Simulation summary

Fe in Fm-3m, [001]–[110] shear strain: +1.2% | r²SCAN (remark: doubtful) | shearing stress (τ): -0.925 GPa